According to rev-vdW-DF2, W2TiS2Se2Te2 (P3m1) has a magnetic moment per atom of 0.04 Bohr magnetons per atom. At the DFT-LDA level, Pt2PdNi4 (C2/m) (spins ferromagnetic) shows a magnetic moment per atom of 0.50 Bohr magnetons per atom. According to MVS, NbMn2Ga (Fm-3m) (ferromagnetic (111) sheets with alternating magnetization) has a magnetic moment per atom of 0.00 Bohr magnetons per atom. At the HSE level, Cs2RbMnO4 (Imm2) (moments aligned ↑↑↓) shows a magnetic moment per atom of 0.08 Bohr magnetons per atom. According to LDA (VWN), PdNi2Al (P4/mmm) has a magnetic moment per atom of 0.08 Bohr magnetons per atom. At the r²SCAN level, ScFeC2 (Amm2) ((001) plane strained biaxially by -0.8%) shows a magnetic moment per atom of 0.40 Bohr magnetons per atom. At the GGA-PBEsol level, NpSbTe (P4/nmm) shows a magnetic moment per atom of 1.25 Bohr magnetons per atom. At the r2SCAN-L level, UPd5Al2 (I4/mmm) shows a magnetic moment per atom of 0.30 Bohr magnetons per atom. At the DFT-LDA level, NaLiMnS2 (Cm) shows a magnetic moment per atom of 0.00 Bohr magnetons per atom. At the r²SCAN level, V3Se4 (P-1) (-0.75% uniaxial strain along [001]) (remark: doubtful: it relaxed to a cell whose proportions differ from the given one's by over 8%) shows a magnetic moment per atom of 0.57 Bohr magnetons per atom. According to r²SCAN, IrCr2SbO8 (Cmmm) (+1.5% uniaxial strain along [001]) (remark: doubtful) has a magnetic moment per atom of 0.33 Bohr magnetons per atom. At the HSE level, LaGdNi4Ga2 (P-6m2) (under an applied pressure of 4 GPa) shows a magnetic moment per atom of 0.91 Bohr magnetons per atom. According to mBEEF, Fe3Ge (Pm-3n) has a magnetic moment per atom of 1.98 Bohr magnetons per atom. As measured, Fe3Ge (hexagonal D0_19 (ε), P63/mmc) has a saturation moment per atom of 1.65 μB (0 K). At the r²SCAN level, MnPd5As (P4/mmm) ((001) plane strained biaxially by -1%) (remark: not the ground state) shows a magnetic moment per atom of 0.00 Bohr magnetons per atom. According to r2SCAN-L, ScCoC (P4_2/mmc) (spin-polarized, FM) (remark: doubtful) has a magnetic moment per atom of 0.17 Bohr magnetons per atom. At the HSE level, La2MnIr3As4 (P-4m2) shows a magnetic moment per atom of 0.42 Bohr magnetons per atom.